Calculated properties

* clean strained Si(001)-(2×1), ε_∥ = −1.5%, reaction Al (adatom) + Si (top layer) → Al (top layer) + Si (adatom) (incorporation of an adatom), 2.29 nm² cell: HSE06-D3(BJ)//r²SCAN+rVV10 (remark: not checked against measurements) incorporation energy, with negative values meaning that incorporation is favored 0.04 eV
* clean AlN (11-20), reaction Ge (adatom) + Al (top layer) → Ge (top layer) + Al (adatom) (incorporation of an adatom), 1.07 nm² cell: RPBE//r²SCAN+rVV10 (remark: not checked against measurements) incorporation energy, with negative values meaning that incorporation is favored 1.15 eV
* clean germanium-terminated silicon (001) surface, 2×1, reaction Si (adatom) + Ge (top layer) → Si (top layer) + Ge (adatom) (incorporation of an adatom), 2.36 nm² cell: rev-vdW-DF2//r²SCAN+rVV10 (remark: not checked against measurements) incorporation energy, with negative values meaning that incorporation is favored -0.29 eV
* clean Si(001)-2×1, strained by −3.0% in its plane, reaction Sb (adatom) + Si (top layer) → Sb (top layer) + Si (adatom) (incorporation of an adatom), 2.22 nm² cell: rev-vdW-DF2//r²SCAN+rVV10 (remark: not checked against measurements) incorporation energy (negative if favourable) -0.27 eV